Simulation summary

Ga2Al3N5 (I4/mmm, no. 139), sheared by +2.4% between the [110] and [001] axes | r²SCAN | lowest zone-center optical phonon frequency (negative if imaginary): 146.4 1/cm | directionally averaged lattice thermal conductivity κ_L at room temperature: 24.13 W/m·K | phonon thermal conductivity κ_ph in the plane normal to c at room temperature: 26.69 W/m·K | isotopically pure lattice thermal conductivity κ_pure at room temperature, averaged over x, y and z: 24.28 W/m·K
CdHg2ZnTe4 (P-4m2, no. 115) | GGA-PBEsol | cell volume per atom: 32.7 Å³/atom
Pb5Se7 (C2/m, no. 12) | SevenNet-l3i5 (machine-learned potential) (remark: without LO-TO splitting) | highest Γ-point phonon frequency: 143 1/cm
Ti3GaC (Pm-3m, no. 221) | GGA-PBEsol | direction-averaged Drude plasma frequency: 3.023 eV | (ρλ)_avg over directions: 15.53 10⁻¹⁶ Ω m² | polycrystalline Poisson's ratio ν (Hill average): 0.237 | polycrystalline longitudinal sound velocity: 7.577 km s⁻¹ | S-wave velocity of the polycrystalline material: 4.449 km s⁻¹ | θ_D^el: 609.7 K
Pt7Zn (Fm-3m, no. 225) | optB86b-vdW | cell volume per atom: 15.1 Å³/atom
L11 CuNi | MACE-MPA-0 (machine-learned potential) | highest Gamma-point phonon wavenumber of the calculated cell: 269.6 1/cm
Li2LaAlO4 (I-42m) | DFT-LDA | bulk elastic modulus: 135 GPa
CaMg2Au2 (I4/mmm, no. 139) | MACE-MPA-0 (machine-learned potential) | formation enthalpy: -0.62 eV atom⁻¹
RbBaF3 (R3c, no. 161) | GGA-PBEsol | bulk elastic modulus: 31 GPa
Ga3Al3TeSe2S3 (P31m, no. 157) | HSE06+D3(BJ) | electron effective mass m*: 0.46 m0
Ti3Si (I4/mmm) | WC | formation enthalpy: -0.46 eV atom⁻¹
CdGe3C2 (P3m1, no. 156), 5 GPa | GGA-PBEsol | cell volume per atom: 15.6 Å³/atom
Pb4Cd2Se5Te (P-3m1, no. 164) | r²SCAN | electron effective mass m*: 0.17 m0
Y2AgAuTe (P-6m2, no. 187), 6 GPa | GGA-PBEsol | change in cell volume: -6.867 %
V2MoAl (P4_2/mmc, no. 131) | HSE | computed VBM–CBM gap: 0.00 eV
Hg3As2I2 (C2/m, no. 12), 1 GPa | HSE06+D3(BJ) | cell volume per atom: 28.7 Å³/atom
AuMnO2 (C2/m, no. 12), lattice fixed to that of AgMnO2 | GGA-PBEsol | lowest zone-center optical phonon frequency (negative if imaginary): 98.10 1/cm
TiRhCuGa (F-43m, no. 216), biaxial ε_∥ = +1.2%, (111) plane | GGA-PBEsol | cell volume per atom: 13.8 Å³/atom
OsSi2 (osmium disilicide) (P4/mmm, no. 123) | HSE | N(E) within ~0.2 eV of E_F: 0.153 states/eV per atom | G_H: 113.1 GPa | VRH-averaged elastic modulus E: 288.1 GPa | stiffness matrix element C11: 424.3 GPa | stiffness matrix element C12: 84.08 GPa | stiffness matrix element C13: 101.6 GPa
ZrVGe (I4/mmm) | GGA-PBEsol | lowest zone-center optical phonon frequency (negative if imaginary): 127.5 1/cm
Y2Pd4AlGa3 (Amm2, no. 38) | HSE | N(E) within ~0.2 eV of E_F: 0.527 states/eV per atom
InGeSbS (P3m1, no. 156) | r2SCAN+D3(BJ) | lowest zone-center optical phonon frequency (negative if imaginary): 43.75 1/cm
BeHgZnS3 (Imm2, no. 44), biaxial ε_∥ = +0.75%, (100) plane | r²SCAN | cell volume per atom: 19.8 Å³/atom
Ta3Al5 (Cmmm, no. 65) | GGA-PBEsol | θ_D^el: 387.6 K
beta-TaNO (P21/c), +1.6% biaxial strain in the (010) plane | GGA-PBEsol | static relative permittivity: 26.7
Nb4VGe (Amm2, no. 38) | revTPSS | N(E) within ~0.4 eV of E_F: 0.971 states/eV per atom
Cu3Al (I4/mmm) | r²SCAN | N(E) within ~0.2 eV of E_F: 0.305 states/eV per atom | average band velocity magnitude at E_F: 10.02 10⁵ m/s | direction-averaged Drude plasma frequency: 8.642 eV | in-plane Drude plasma frequency: 8.785 eV | Drude plasma frequency for light polarized along c: 8.348 eV | (ρλ)_avg over directions: 7.297 10⁻¹⁶ Ω m²
α-Bi2SeO5 (Aem2), +4.5% biaxial strain in the (001) plane, other dimensions held | rVV10 (remark: without LO-TO splitting) | highest Γ-point phonon frequency: 737 1/cm
KNaAg2Te2 (P-3m1) | DFT-LDA (remark: doubtful: the gap is so narrow that the bands may be inverted) | electron effective mass m*: 0.04 m0
A-lanthanum(III) oxide, [1-100] axis strained uniaxially by +2% | GGA-PBEsol | lowest zone-center optical phonon frequency (negative if imaginary): 103.0 1/cm | directionally averaged lattice thermal conductivity κ_L at room temperature: 3.411 W/m·K | phonon thermal conductivity κ_ph in the plane normal to c at room temperature: 3.505 W/m·K | κ_L along the c axis at room temperature: 3.224 W/m·K | isotopically pure lattice thermal conductivity κ_pure at room temperature, averaged over x, y and z: 3.412 W/m·K
Ba6MgZnS8 (R32, no. 155) | HSE | computed VBM–CBM gap: 2.98 eV
MgZrTa (Cmme, no. 67) | WC | N(E) within ~0.2 eV of E_F: 0.996 states/eV per atom